| Crystal | Case | Theory | Remark | Result |
|---|---|---|---|---|
| Ge(111), with one Br on each top Ge atom | etch step (*Ge)2GeBr2 + HF(g) → (*Ge)GeBr2F + *GeH (HF breaking the Ge-Ge back bond; once the site has reacted with 1 Br2), 1.25 nm² cell | rev-vdW-DF2//r²SCAN+rVV10 | r2SCAN+rVV10 missed its lab check on barriers; a barrierless path may exist; a higher saddle may lie on the way; an adsorbed atom starts beneath the surface; includes the strain of a crowded layer; other bonds change too; the path was followed in a higher electronic state; the saddle covers only a later part of the step | activation barrier (from the start of the path) 1.35 eV; transition-state energy (relative to the separated reactants) -0.66 eV |
| α-quartz SiO₂(101̄0) with 7.6 × 10¹⁴ vicinal silanols cm⁻² | etch step (*O)3SiF + HF(g) → (*O)2SiF2 + *OH (HF breaking the Si-O back bond, with a neighbouring group of the surface as the proton's relay), A_cell = 1.31 nm² | r²SCAN+rVV10 | this method missed its lab check on barriers | activation barrier (from the adsorbed state) 1.71 eV; transition-state energy (relative to the separated reactants) 0.96 eV; reverse barrier 1.42 eV |
| fluorinated α-Al2O3(0001), with 15.3 F per nm² | ligand transfer F* + SiCl4 → Cl* + SiFCl3, which hands Cl to a top Al atom (originally bonded to 3 O and 3 F; already with 2 Cl in place of as many F), 1.37 nm² cell | rev-vdW-DF2//r²SCAN+rVV10 | r2SCAN+rVV10 missed its lab check on barriers; a higher saddle may lie on the way; a lower path may exist; a surface atom is also pulled from its site | activation barrier (from the adsorbed state) 2.40 eV; transition-state energy (relative to the separated reactants) 2.09 eV; reverse barrier (from the adsorbed products) 0.97 eV; overall barrier (largest rise from any state to a later one, desorption included) 2.40 eV |
| tetragonal SrTiO₃(001) (clean, SrO-terminated) | etch step CH3F(g) → CH3 (on 1 O) + F (on 2 Sr), with the surface's Ti-O parted (CH3F breaking its C-F bond), 1.21 nm² slab cell | RPBE//r²SCAN+rVV10 | not checked against measurements | activation barrier (from the adsorbed state) 1.87 eV; transition-state energy (relative to the separated reactants) 1.85 eV; reverse barrier 3.19 eV |
| hydroxylated monoclinic ZrO₂(1̄11), with 2.3 terminal OH, 2.3 bridging OH and 2.3 H₂O per nm² | reaction O-H* + AlCl3 → O-AlCl2* + HCl (first ligand exchange), A_cell = 1.33 nm² | HSE06-D3(BJ)//r²SCAN+rVV10 | r2SCAN+rVV10 missed its lab check on barriers; a higher saddle may lie on the way; other bonds change too | activation barrier (from the adsorbed state) 1.25 eV; transition-state energy (relative to the separated reactants) -2.45 eV; reverse barrier (from the adsorbed products) 0.44 eV; overall barrier (largest rise from any state to a later one, desorption included) 1.48 eV |
| H-saturated Si(100)-2×1 (two H per dimer, one on each Si) | reaction Si-H* + Ti(NMe2)4 → Si-NMe2* + TiH(NMe2)3 (ligand's swap with surface hydrogen), A_cell = 1.18 nm² | r²SCAN+rVV10 | not checked against measurements | activation barrier (from the adsorbed state) 0.93 eV; transition-state energy (relative to the separated reactants) 0.26 eV; reverse barrier (from the adsorbed products) 0.41 eV; overall barrier (largest rise from any state to a later one, desorption included) 1.13 eV |
| β-phase Si₃N₄(0001) at coverages of 6.0 NH₂ nm⁻² and 6.0 NH nm⁻² | reaction N-H* + Ge(OEt)4 → N-Ge(OEt)3* + EtOH (first ligand exchange), A_cell = 1.50 nm² | HSE06-D3(BJ)//r²SCAN+rVV10 | r2SCAN+rVV10 missed its lab check on barriers | activation barrier (from the adsorbed state) 0.58 eV; transition-state energy (relative to the separated reactants) -0.31 eV; reverse barrier (from the adsorbed products) 0.60 eV; overall barrier (largest rise from any state to a later one, desorption included) 0.58 eV |
| amorphous phase of ZnSnO₃ | reaction Zn-O + NH3 → Zn-NH2 + H-O of one molecule with one Zn-O bond, at one 1.96 Å bond picked for a low product, with the attacked Zn bonded to 4 O, and the leaving O to 3 Zn and 1 Sn at angles of 98°, 109° and 148° to the bond | PBE0-D3(BJ) on r²SCAN+rVV10 geometries | barely checked against measurements; a learned potential made the glass; other bonds change too; probably about 0.2 eV too low, to judge by coupled cluster on molecules; the search is unsure in glasses with a metal; includes the molecule's move from another atom, where it may react more easily; the attacked bond doesn't fully break | activation barrier (from the molecule's lowest state beside the bond) 1.14 eV |
| otherwise hydrogen-terminated diamond(110) | reaction Cl* + H* → HCl(g) (recombinative desorption) at two bonded surface atoms (C-Cl and C-H), in-plane supercell area 1.07 nm² | rev-vdW-DF2//r²SCAN+rVV10 | r2SCAN+rVV10 missed its lab check on barriers; a higher saddle may lie on the way; the saddle may be that of another motion | activation barrier 2.25 eV; reverse barrier (from the adsorbed products) 0.09 eV; overall barrier (largest rise from any state to a later one, desorption included) 2.35 eV |
| hydroxylated rutile SnO2(110), with 4.7 terminal OH and 4.7 bridging OH per nm² | reaction O-SnI3* + H2O → O-SnI2(OH)* + HI (co-reactant's ligand exchange; following O-H* + SnI4 → O-SnI3* + HI; the grafted Sn is bonded to one O and one OH of the surface), A_cell = 1.29 nm² | r²SCAN+rVV10 | this method missed its lab check on barriers; sensitive to the slab's thickness; the saddle may be that of another motion | activation barrier (from the adsorbed state) 1.18 eV; transition-state energy (relative to the separated reactants) 0.48 eV; reverse barrier (from the adsorbed products) 0.01 eV; overall barrier (largest rise from any state to a later one, desorption included) 1.45 eV |
| chlorine-covered germanium (001) 2×1 surface | reaction AsH3(g) + Cl* → AsH2* + HCl(g) (exchange with a surface group; the two bonds swap partners) at a surface Sn atom next to Ge, in-plane supercell area 2.56 nm² | rev-vdW-DF2//r²SCAN+rVV10 | not checked against measurements | activation barrier (from the adsorbed state) 0.72 eV; transition-state energy (relative to the separated reactants) 0.56 eV; reverse barrier (from the adsorbed products) 0.73 eV; overall barrier (largest rise from any state to a later one, desorption included) 0.72 eV |
| sphalerite-type ZnS(110) carrying one H₂S per surface Zn atom, one in three dissociated to SH and H | reaction S-H* + AlMe3 → S-AlMe2* + CH4 (first ligand exchange), in-plane supercell area 1.22 nm² | RPBE//r²SCAN+rVV10 | r2SCAN+rVV10 missed its lab check on barriers; the reference surface relaxed to a lower form | activation barrier (from the adsorbed state) 0.33 eV; transition-state energy (relative to the separated reactants) 0.22 eV; reverse barrier (from the adsorbed products) 2.02 eV |
| bare GaAs(001)-β2(2×4) | reaction AsH2C(CH3)3(g) → AsHC(CH3)3* + H* (dissociative adsorption) at the two atoms of one dimer (bare As and bare As), at a top dimer, A_cell = 2.55 nm² | HSE06-D3(BJ)//r²SCAN+rVV10 | r2SCAN+rVV10 missed its lab check on barriers; a higher saddle may lie on the way; the adsorbed state is at another site | activation barrier (from the adsorbed state) 2.99 eV |
| amorphous LaAlO3 | reaction Al-O + CH3OH → Al-OCH3 + H-O of one molecule with one Al-O bond, at one 1.75 Å bond picked as typical, with the attacked Al bonded to 4 O, and the leaving O to 2 Al and 2 La at angles of 85°, 121° and 126° to the bond | PBE0-D3(BJ) on r²SCAN+rVV10 geometries | barely checked against measurements; a learned potential made the glass; other bonds change too; probably about 0.2 eV too low, to judge by coupled cluster on molecules; the search is unsure in glasses with a metal; includes the molecule's move from another atom, where it may react more easily; the attacked bond doesn't fully break; a higher saddle may lie on the way | activation barrier (from the molecule's lowest state beside the bond) 0.65 eV |